DFT results

compound, space group, case, theory, remark, result
Pb2CdS2Se, I4/mmm, "Bi substituting for Pb, 1 in 10", DFT (LDA), -, density of states within about 0.4 eV of the Fermi level 0.154 states/eV per atom
HfTi3Ge2Si6, "C2, #5", "neutral point defect V(Ge) (10-fold site), periodic cell with 36 atoms", rev-vdW-DF2, -, density of states within about 0.4 eV of the Fermi level 0.442 states/eV per atom
W2Ru6SiGe3, "I4mm, #107", -, DFT (PBEsol), -, density of states within about 0.4 eV of the Fermi level 0.485 states/eV per atom; energy of mixing from WRu3Si2 and WRu3Ge2 in the P4/mmm structure 7.973 meV/atom
TiSbTe, "Immm, #71", -, DFT (r2SCAN), -, density of states within about 0.4 eV of the Fermi level 0.258 states/eV per atom
YPdGa, Pnma, -, DFT (r2SCAN), -, density of states within about 0.4 eV of the Fermi level 0.565 states/eV per atom
La2MnPd3Sb4, "C222, #21", "point defect Pb(Sb) (site 2 of 3), sublattice concentration 1/12", v2-sregTM, not the ground state, density of states within about 0.4 eV of the Fermi level 0.525 states/eV per atom; spin polarisation near the Fermi level -27.44 %; net spin moment of the cell 12.04 μB; largest spin moment on one atom 3.641 μB
La2PtGe3, "Pmm2, #25", "point defect Lu(La) (next to 10 Ge and 2 Pt), sublattice concentration 1/8", hybrid DFT (HSE06), -, density of states within about 0.4 eV of the Fermi level 0.342 states/eV per atom
Y3Au4Si4, "Immm, #71", "neutral point defect Au(Si) (3-fold site), periodic cell with 33 atoms", DFT (PBEsol), -, density of states within about 0.4 eV of the Fermi level 0.422 states/eV per atom
LaPdNiSb2, P4/nmm, "neutral Sb-on-Pd antisite, 30-atom cell", hybrid DFT (HSE06), -, density of states within about 0.4 eV of the Fermi level 0.323 states/eV per atom
Sr2CoCuP2, "P-6m2, #187", -, DFT (PBEsol), -, density of states within about 0.4 eV of the Fermi level 0.592 states/eV per atom; spin polarisation near the Fermi level -22.28 %; largest spin moment on one atom 0.679 μB
Ta2Si, I4/mcm, "Zn substituting for Si, 1 in 8", BEEF-vdW, -, density of states within about 0.4 eV of the Fermi level 0.595 states/eV per atom
W4C3, "I4/mmm, #139", "neutral point defect V(W) (4-fold site), periodic cell with 35 atoms", DFT (PBEsol), -, density of states within about 0.4 eV of the Fermi level 0.402 states/eV per atom
TaNb2MoC2, "P3m1, #156", "point defect Zr(Ta), sublattice concentration 1/4", hybrid DFT (HSE06), -, density of states within about 0.4 eV of the Fermi level 0.273 states/eV per atom
Pd2NiZn, Fm-3m, "neutral Ni-on-Pd antisite, 32-atom cell", DFT (LDA), -, density of states within about 0.4 eV of the Fermi level 1.481 states/eV per atom; spin polarisation near the Fermi level -26.50 %; net spin moment of the cell 3.117 μB; largest spin moment on one atom 0.312 μB
V2Mn3CoSi2, "R3m, #160", "point defect Ni(Co), sublattice concentration 1/4", hybrid DFT (HSE06), -, density of states within about 0.4 eV of the Fermi level 0.261 states/eV per atom
Nb8Fe2PdSb4, "C2, #5", "point defect Hf(Nb), sublattice concentration 1/16", rev-vdW-DF2, -, density of states within about 0.4 eV of the Fermi level 0.786 states/eV per atom